First-principles data

Ti2Fe3Sb2 (R3m) by r2SCAN+rVV10 (remark: doubtful) → mean electron mass 3.38 m_e
KLaGeS4 (P21), neutral Ge-on-S antisite (site 4 of 4), 28-atom cell, from the pure elements by PET-OMat-S (machine-learned potential) → defect formation energy 3.5 eV
SnNbTi2 (P42/mmc, no. 131), Ge on the Sn site, 1/8 substitution by HSE → substitution energy -0.6 eV
M'-type lutetium orthotantalate, Te on the Lu site, 1/4 substitution by AM05+SOC (remark: doubtful: the moment doesn't fit the electron count, so bands are partly filled on this k-mesh) → calculated widest gap near the Fermi level 2.965 eV, calculated gap between filled and empty levels 0.000 eV
edgarite (FeNb3S6) by HSE → largest spin moment on one atom 1.739 μB; vs experimental value: ordered moment = 3.8 μB (for Fe, 4.2 K)
trinickel silicide (Pm-3m, no. 221), Zn on the Ni site, 1/24 substitution by r²SCAN → lattice constant a 3.475 Å, mean distance from the doped site to its 12 nearest neighbours 2.484 Å, change in volume per atom 0.921 %
AlPd6Ba2Sb (R-3m, no. 166), (11-20) surface, film 10.3 angstroms in thickness by r²SCAN → calculated band gap 0.0 eV
InPdHf (P-62m, no. 189), (10-10) surface, film 6.6 angstroms in thickness by HSE (remark: doubtful: it includes the strain energy of another functional's geometry) → surface energy 1.8 J/m2
ordered Ta0.375Nb0.625 (Im-3m, no. 229) by GGA-PBEsol → density of states within about 0.4 eV of the Fermi level 1.382 states/eV per atom, shear modulus (Hill average) 47.06 GPa, Young's modulus (Hill average) 130.5 GPa, elastic constant C11 277.0 GPa, elastic constant C12 148.6 GPa, elastic constant C44 38.15 GPa
Ti4PdNi3 (Cm, no. 8) by GGA-PBEsol → mean distance from Ni to its 11 nearest neighbours 2.635 Å, mean distance from Pd to its 11 nearest neighbours 2.647 Å
ordered AgCl0.5Br0.5 (Fmm2, no. 42), (100) surface, film 11.2 angstroms in thickness by AM05 → ionization energy 6.1 eV
Ni7Ti5 (P-3m1, no. 164), Al on the Ni site (12-fold site), 1/21 substitution by HSE03 → density of states within about 0.4 eV of the Fermi level 0.866 states/eV per atom
Ca2SrBaSb2O (I4mm, no. 107), (100) surface, film 4.8 angstroms in thickness by HSE → calculated band gap 1.1 eV
ZnCuTi6 (P4/mmm, no. 123), neutral Cu vacancy defect, simulation box of 32 atoms by r²SCAN → mean outward shift of the defect site's first shell of neighbours 0.009 Å, largest shift of a host atom 0.048 Å
Ca2AsI (R-3m, no. 166), (11-20) surface, film 10.8 angstroms in thickness by AM05 → electron affinity 2.1 eV
Pt7Nb (P-1, no. 2) by HSE → calculated band gap 0.0 eV
Zr2ScMg3 (C2/m, no. 12), Ti on the Zr site (next to 3 Mg, 3 Sc and 6 Zr), 1/12 substitution by GGA-PBEsol → density of states within about 0.4 eV of the Fermi level 0.921 states/eV per atom
Ge7SSe5Te (Cm, no. 8), neutral antisite Ge on the Se sublattice (site 3 of 5), simulation box of 42 atoms by HSEsol → calculated widest gap near the Fermi level 0.326 eV, calculated gap between filled and empty levels 0.000 eV
ordered In0.25Ga0.75Te0.75Se0.25 (P3m1, no. 156) by DFT-LDA → calculated widest gap near the Fermi level 0.394 eV, calculated gap between filled and empty levels 0.394 eV
BaPt2Al2 (P4/nmm), (100) surface, 11.1 Å film by GGA-PBEsol → work function 3.4 eV
ordered InTe0.375Se0.5S0.125 (P3m1, no. 156), neutral Se vacancy defect (site 4 of 4), pure-element reservoirs, 48-atom supercell by r2SCAN+D3(BJ) → defect formation energy 2.9 eV
NbMoRu6 (P4/mmm), W substituting for Nb, 1 in 4 by r2SCAN+SOC → density of states within about 0.4 eV of the Fermi level 0.963 states/eV per atom
Ga2PdHf6 (P-62m, no. 189), (10-10) surface, film 13.5 angstroms in thickness by DFT-LDA → density of states within about 0.2 eV of the Fermi level 1.152 states/eV per atom
La2AsTe (R-3m, no. 166), neutral H in an interstitial position, simulation box of 28 atoms by rMS-RPBEl → density of states within about 0.4 eV of the Fermi level 0.373 states/eV per atom